compound, symmetry, system, method, result
GeTiY, P4/nmm, constrained to the YZrGe lattice, optB88-vdW, calculated energy band gap 0.0 eV
O4PtZr, I4_1md, -, WC, minimum optical phonon frequency ω_min at the Γ point (imaginary modes negative) 57.19 cm⁻¹